Computed values

* NO adsorbed on Si(111), with one CH3 on each top Si atom, coverage 0.87 per nm², reacted: split into N (on Si) and O (on Si), 1 N-O bond opened: r2SCAN+rVV10 (remark: not checked against measurements; other products may be lower) energy change on reactive adsorption of the gas-phase molecule (negative if exothermic) -4.29 eV